compound, case, functional, remark, result
polar orthorhombic (Pca21) HfO2 with Ba on 6.25% of the cation sites and W on 6.25% of the cation sites, "stress-free, one quasi-random Hf28Ba2W2O64 cell, lowest unconstrained path found for polarization reversal in 32 formula units", r2SCAN+rVV10, the saddle is unconfirmed, volume per cation at the transition state 34.68 Å^3; computed band gap (at the transition state) 2.81 eV
planar-constrained hexagonal h-ZnS with 50% of the cations replaced by Mg, "zero stress, one Zn24Mg24S48 special quasirandom structure (SQS)", r2SCAN+rVV10, -, cell volume divided by the number of cation sites 40.18 Å^3; axial ratio 1.331
"gadolinium-doped HfO2 in the polar Pca2_1 phase, Gd on 6.25% of cation sites with compensating V_O on 1.56% of O sites", "εxx = εyy = +3% referred to the polar phase's (001) plane, this phase's own lowest-energy orientation, one SQS realization, Hf30Gd2O63", r2SCAN+rVV10, -, "cell volume divided by the number of cation sites 34.73 Å^3; average in-plane stress (positive = tensile, negative = compressive) 8.2 GPa"
antipolar orthorhombic (Pbca) ZrO2 with Ca on 3.12% of the cation sites and Nb on 6.25% of the cation sites, "stress-free, one quasi-random Zr29Nb2CaO64 cell", r2SCAN+rVV10, -, cell volume divided by the number of cation sites 33.59 Å^3
Li-Sc co-doped wurtzite ZnO with 16.7% Li and 16.7% Sc on the cation sites, "stress-free, one Zn32Li8Sc8O48 SQS, most favourable unconstrained ferroelectric reversal path identified in a cell of 48 f.u.", r2SCAN+rVV10, -, volume per cation at the transition state 22.70 Å^3; saddle-point c/a ratio 1.283; computed band gap (at the transition state) 1.56 eV
"Hf0.5Zr0.5O2 in the antipolar Pbca structure, dual-substituted on the cation sublattice with 6.25% Ge and 6.25% Ce", "zero stress, one Hf14Zr14Ge2Ce2O64 special quasirandom structure (SQS)", r2SCAN+rVV10, -, cell volume divided by the number of cation sites 33.39 Å^3
"barium-doped Hf0.5Zr0.5O2 in the polar Pca2_1 phase, Ba on 6.25% of cation sites with compensating V_O on 3.12% of O sites", "εxx = εyy = -2% referred to the polar phase's (001) plane, this phase's own lowest-energy orientation, one SQS realization, Hf15Zr15Ba2O62", r2SCAN+rVV10, -, "cell volume divided by the number of cation sites 34.04 Å^3; average in-plane stress (positive = tensile, negative = compressive) -0.8 GPa"
Li-Ta co-doped wurtzite AlN with 8.33% Li and 8.33% Ta on the cation sites, "stress-free, one Al40Li4Ta4N48 SQS, most favourable unconstrained ferroelectric reversal path identified in a cell of 48 f.u.", r2SCAN+rVV10, -, volume per cation at the transition state 21.78 Å^3; saddle-point c/a ratio 1.583; computed band gap (at the transition state) 1.33 eV
polar orthorhombic Hf0.5Zr0.5O2 (space group Pca2_1) with 3.12% of the cations replaced by Sc and 1.56% of the anions replaced by H, "stress-free, one Zr16Hf15ScO63H SQS, most favourable unconstrained ferroelectric reversal path identified in a cell of 32 f.u.", r2SCAN+rVV10, -, volume per cation at the transition state 33.19 Å^3; computed band gap (at the transition state) 4.56 eV
"S-for-anion substituted Pca21 Hf0.5Zr0.5O2, 6.25% of the anion sites", "fully relaxed, one Hf16Zr16O60S4 SQS, uniform shift-across (SA) switching path through Pbcm, O passing through the cation planes", r2SCAN+rVV10, -, volume per cation at the transition state 34.24 Å^3; computed band gap (at the transition state) 3.13 eV
wurtzite AlN with Ca on 8.33% of the cation sites and Ti on 8.33% of the cation sites, "(0001) film at +1% biaxial strain, one quasi-random Al40Ca4Ti4N48 cell, uniform polarization reversal through the layered hexagonal structure", r2SCAN+rVV10, -, volume per cation at the transition state 19.75 Å^3; saddle-point c/a ratio 1.377; computed band gap (at the transition state) 1.28 eV
"beryllium-doped ZrO2 in the polar Pca2_1 phase, Be on 3.12% of cation sites with compensating V_O on 1.56% of O sites", "uniform switching through the tetragonal structure, (111) film, ε_biax = 0%, one quasirandom Zr31BeO63 cell", r2SCAN+rVV10, -, volume per cation at the transition state 33.85 Å^3; computed band gap (at the transition state) 4.40 eV
"Hf0.5Zr0.5O2 in the antipolar Pbca structure, dual-substituted on the cation sublattice with 6.25% Zn and 6.25% W", "zero stress, one Hf14Zr14Zn2W2O64 special quasirandom structure (SQS)", r2SCAN+rVV10, -, cell volume divided by the number of cation sites 32.91 Å^3
"calcium-doped HfO2 in the polar Pca2_1 phase, Ca on 6.25% of cation sites with compensating V_O on 3.12% of O sites", "εxx = εyy = 0% referred to the polar phase's (111) plane, this phase's own lowest-energy orientation, one SQS realization, Hf30Ca2O62", r2SCAN+rVV10, -, "cell volume divided by the number of cation sites 33.47 Å^3; average in-plane stress (positive = tensile, negative = compressive) 0.2 GPa"
AlN in the zinc blende structure with As on 8.33% of anion sites, fully relaxed Al48N44As4 supercell, r2SCAN+rVV10, -, cell volume divided by the number of cation sites 22.23 Å^3
"ZrO2 + 12.5 at.% Sc (cation basis), orthorhombic Pbca, antipolar, with 3.12% of O sites empty to balance the dopant charge", "εxx = εyy = +2% referred to the polar phase's (001) plane, this phase's own lowest-energy orientation, one SQS realization, Zr28Sc4O62", r2SCAN+rVV10, -, "cell volume divided by the number of cation sites 34.28 Å^3; average in-plane stress (positive = tensile, negative = compressive) 5.7 GPa"